Calculated properties

We ran DFT-r2SCAN on hexagonal Al3FeZr3Ge2 (P-62m, hexagonal) and found that its net magnetic moment μ is 0.00 μB per atom.
When 2H-Au is calculated with DFT-r2SCAN, the reflectivity for light of wavelength 450 nm is 51 %, the reflectivity for light of wavelength 550 nm is 52 %, the reflectivity for light of wavelength 633 nm is 81 % and the reflectivity for light of wavelength 650 nm is 87 %.
We ran DFT-r2SCAN on Sc2FePd9 (P4/mmm) and found that its ⟨V_Bader⟩(Sc) is 9.8 Å3, its ⟨V_Bader⟩(Fe) is 11.0 Å3 and its ⟨V_Bader⟩(Pd) is 16.9 Å3.
We ran DFT-r2SCAN on tetragonal CuRh2Mo (I4/mmm, tetragonal) and found that its density of states at the Fermi energy is 0.51 per eV per atom.
When orthorhombic GaIrRhCa2 (Imm2, orthorhombic) is calculated with DFT-r2SCAN, the DOS at the Fermi level (SOC included) is 0.35 per eV per atom.
We ran DFT-HSE06 on normal spinel TiMg2O4 and found that its theoretical bandgap energy is 6.30 eV.
We ran DFT-r2SCAN on rhombohedral Sn5SrBa4O15 (R-3m, rhombohedral) and found that its V/N is 14.0 Å³ per atom.
When hexagonal SnCaBa (P-62m, hexagonal) is calculated with DFT-r2SCAN, the Ca quadrupolar coupling magnitude is 1.28 MHz and the max. NQR freq. (Ca) is 0.274 MHz.
When tetragonal Mn4UP2 (P4_2/mnm, tetragonal) is calculated with DFT-r2SCAN, the ⟨V_Bader⟩(U) is 20.1 Å3, the ⟨V_Bader⟩(Mn) is 12.3 Å3 and the ⟨V_Bader⟩(P) is 18.1 Å3.
We ran DFT-r2SCAN on the 193Ir Mössbauer spectrum of hexagonal Zn2Ir3Ba (P6/mmm, hexagonal) and found that its isomer shift (IS) at the Ir site relative to Ir metal is 0.37 mm/s.
We ran DFT-r2SCAN on Ca3Pd (Pnma) and found that its absorption cross section per unit volume of a small sphere in water from 400 to 700 nm is 54 μm²/μm³ and its absorption cross section per unit volume of a small sphere in water from 700 to 1350 nm is 5.9 μm²/μm³.
When TiMn5Co6 (Immm) is calculated with DFT-r2SCAN, the shear modulus is 107 GPa, the Young modulus is 272 GPa, the Poisson's coefficient ν is 0.27, the density ρ is 7.94 g/cm³, the bulk modulus B is 194 GPa and the universal elastic anisotropy (A_U) is 0.25.
When Ti2O3 (Cm) is calculated with r2SCAN+U shifted to the HSE06 gap, the RI (long-wavelength limit) is 2.28, the clamped-ion dielectric permittivity ε(∞) is 5.20, the index of refraction at 589 nm is 2.54, the zero-frequency electronic birefringence Δn(0) is 0.173, the Δn at 589 nm is 0.212 and the direct absorption edge (α = 1 μm⁻¹) is 1.98 eV. As measured, Ti2O3 (R-3c) has an electronic permittivity of 27.7 (along c, IR reflectance oscillator fit).
When orthorhombic Zn2Pt (Pnma, orthorhombic) is calculated with DFT-r2SCAN, the V/N is 14.2 Å³ per atom.
When tetragonal AlLa5Se4 (I4/m, tetragonal) is calculated with r2SCAN+rVV10, the absorption cross section per unit volume of a small sphere in water from 400 to 700 nm is 25 μm²/μm³ and the absorption cross section per unit volume of a small sphere in water from 700 to 1350 nm is 12 μm²/μm³.
When trigonal Ni2CoTi3 (P-3m1, trigonal) is calculated with DFT-r2SCAN, the distance between the nearest titanium and nickel atoms is 2.56 Å and the distance between the nearest titanium and cobalt atoms is 2.57 Å.